[r2SCAN+rVV10] tetragonal BeSb2Sn (space group I-42d, No. 122): highest mode slope = 15.7 cm-1/GPa, highest mode Gruneisen parameter = 1.71, least Gruneisen parameter of modes from 50 cm-1 = -1.4, bulk modulus = 54 GPa